DFT results

Ge<sub>4</sub>STe<sub>2</sub>Se in Pm, no. 6; DFT-LDA (remark: doubtful: it includes the strain energy of another functional's geometry); formation energy per atom -0.09 eV atom⁻¹
KHg2 in Imma; GGA-PBEsol; mean density of states in a window of roughly ±0.4 eV centred on E<sub>F</sub> 0.472 states/eV per atom
MgIn<sub>5</sub> in P-62m, no. 189, (10-10) face, 10.1 Å film; GGA-PBE; surface energy γ 0.36 J/m2
ferroelectric LiTaO3 in R3c, (11-20) surface, 10.3 Å film; SevenNet-0+D3(BJ) (machine-learned potential); surface energy γ 1.53 J/m2
SnBiSbTe<sub>4</sub> in R3m, no. 160, neutral tellurium-on-bismuth antisite defect, 28-atom cell, from the pure elements; DFT-LDA (remark: doubtful: it includes the strain energy of another functional's geometry); E<sub>f</sub> 1.20 eV
TiNbCo<sub>6</sub> in P4/mmm, no. 123; GGA-PBE; mean density of states in a window of roughly ±0.4 eV centred on E<sub>F</sub> 1.143 states/eV per atom
NiSi in Pmmn, no. 59, (010) face, 11.4 Å film; GGA-PBEsol; surface energy γ 1.92 J/m2
dhcp Al, (10-10) face, 4.9 Å film; GGA-PBE; average nearest-neighbor distance 2.762 Å; extent of the slab's atomic coordinates along the surface normal 3.186 Å; shortest interatomic distance 2.754 Å